When SrAg₂MnBr₈ in P2/m is calculated with r²SCAN+U+rVV10, the shortest Mn–Br bond length is 2.57 Å, the shortest Ag–Br bond length is 2.69 Å and the shortest Sr–Br bond length is 2.97 Å.
We ran r2SCAN meta-GGA on La₃Mg₄Ge₄ in Immm (remark: metallic, and in good metals electrons carry most of the heat) and found that its K/μ is 1.56, its longitudinal speed of sound is 4.73 km s⁻¹, its v_t is 2.78 km s⁻¹, its average speed of sound is 3.08 km s⁻¹, its Debye temperature is 318 K and its theoretical minimum κ_L is 0.69 W/mK.
We ran r2SCAN meta-GGA on NiSnAs in P21/c and found that its shortest Ni–As bond length is 2.34 Å and its shortest Ni–Sn bond length is 2.60 Å.
We ran r2SCAN meta-GGA on Sc6Ga2C in Fm-3m and found that its 11 component of the elastic stiffness tensor in Voigt notation is 138 GPa, its 12 component of the elastic stiffness tensor in Voigt notation is 51.0 GPa and its 44 component of the elastic stiffness tensor in Voigt notation is 68.9 GPa.
When Mg₃PdIn₂ in Cmmm is calculated with r2SCAN meta-GGA, the ⟨q_Bader⟩(Mg) is 1.53 e, the ⟨q_Bader⟩(Pd) is -2.26 e and the ⟨q_Bader⟩(In) is -1.17 e.
When La₃Mg₂Pt₃In in Amm2 is calculated with r2SCAN meta-GGA, the bulk modulus B is 81 GPa.
We ran r²SCAN+U shifted to the HSE06 gap on KCeCr₂O₈ in P3̄m1 and found that its theoretical energy difference ΔE (absorption onset minus band gap) is 0.09 eV, its direct absorption onset at α = 10 μm⁻¹ is 4.85 eV, its direct absorption coefficient at 589 nm is 2.2 per μm and its limiting efficiency of a 0.5-micrometre-thick solar cell based on the direct absorption spectrum is 9.6 %.
We ran r2SCAN meta-GGA on Y₄Ni₂SnGe₄ in C2/m and found that its occupation n_4d per Y atom is 2.2, its normalized first moment of the occupied Y 4d projected density of states about E_F is -2.64 eV, its occupation n_3d per Ni atom is 8.9, its normalized first moment of the occupied Ni 3d projected density of states about E_F is -2.05 eV, its occupation n_5s per Sn atom is 1.4 and its normalized first moment of the occupied Sn 5s projected density of states about E_F is -7.66 eV.
We ran r²SCAN+rVV10 on Rb₂PuHfTe₄ in P2/m and found that its net magnetic moment μ is 0.00 Bohr magnetons per atom.
We ran r²SCAN+U on FrMnAlF₆ in Imma and found that its mean-field ordering temperature is 26 K, its Weiss temperature θ_W is -26 K, its magnon band width is 2.7 meV, its maximum magnon propagation speed is 1.5 km s⁻¹ and its slowest spin-wave velocity v_sw is 0.19 km s⁻¹.
We ran r2SCAN meta-GGA on Ti2RhIn in P4/mmm and found that its average interband contribution to Im(ε) in the 800–2500 nm range is 34.
We ran HSE06 hybrid DFT on CuInPoSe in I212121 and found that its theoretical VBM–CBM gap is 0.14 eV.
We ran r²SCAN+rVV10 on SrMg5Br12 in C2/m and found that its shortest Mg–Br bond length is 2.67 Å and its shortest Sr–Br bond length is 2.98 Å.
We ran r2SCAN meta-GGA on Ca₄CuAg₃ in Pmm2 and found that its absorptive part of the interband relative permittivity at 0.5 eV is 37, its absorptive part of the interband relative permittivity at 0.75 eV is 44, its absorptive part of the interband relative permittivity at 1 eV is 24, its absorptive part of the interband relative permittivity at 1.25 eV is 16, its absorptive part of the interband relative permittivity at 1.5 eV is 13 and its absorptive part of the interband relative permittivity at 2 eV is 9.6.
We ran r²SCAN+rVV10 on Ag3InTiS4 in P-43m and found that its theoretical smallest direct gap is 2.15 eV.
We ran r2SCAN meta-GGA on Ba₃Mg₇Ag₄ in C2/m and found that its volume per atom is 27.5 A^3/atom.
We ran r2SCAN meta-GGA on Nb₂VC₂ in C2/m and found that its unscreened Drude ħω_p is 3.86 eV, its unscreened plasma energy (minimum over polarisation directions) is 3.45 eV, its lowest bulk plasmon energy is 22.83 eV, its fraction of incident sunlight absorbed by an opaque specimen is 44 %, its T_vis of a 10 nm film is 24 % and its width of the hyperbolic region is 0.00 eV.
When MnNiRhSn in I4̄m2 is calculated with r2SCAN meta-GGA, the 11 component of the elastic stiffness tensor in Voigt notation is 235 GPa, the 12 component of the elastic stiffness tensor in Voigt notation is 90.3 GPa, the 13 component of the elastic stiffness tensor in Voigt notation is 157 GPa, the 33 component of the elastic stiffness tensor in Voigt notation is 207 GPa, the 44 component of the elastic stiffness tensor in Voigt notation is 92.7 GPa and the 66 component of the elastic stiffness tensor in Voigt notation is 68.9 GPa.
When Cs₃RuBr₇ in P4/mbm is calculated with r²SCAN+rVV10, the net magnetic moment μ is 0.00 Bohr magnetons per atom.
When C₁₃H₉CoN₅O₅ in C2/c is calculated with r²SCAN+rVV10 shifted to the HSE06 gap, the long-wavelength refractive index is 1.78, the high-frequency dielectric constant ε_∞ is 3.16, the refractive index at a wavelength of 589 nm is 1.81, the Δn(λ → ∞) is 0.389, the Δn(589 nm) is 0.419 and the Abbe's number is 32.
When La3ReO6Cl3 in P63/m is calculated with r2SCAN meta-GGA, the Re spin moment magnitude (with SOC) is 0.46 μ_B.
When hexagonal TlNiF₃ is calculated with r²SCAN+U, the hole effective mass in the ab plane is 3.0 mₑ and the hole eff. mass (c direction) is 7.9 mₑ.
When Rb₂NiBr₄Cl₂ in I4/mmm is calculated with r²SCAN+U+rVV10, the optical absorption per unit volume of a small spherical particle in water between 400 and 700 nm is 13 μm²/μm³ and the optical absorption per unit volume of a small spherical particle in water between 700 and 1350 nm is 22 μm²/μm³.
When Ni₂Pt₂GeSi in P4mm is calculated with r2SCAN meta-GGA, the real permittivity ε′ at 633 nm is 1.2 and the imaginary part of the dielectric function at 633 nm is 21.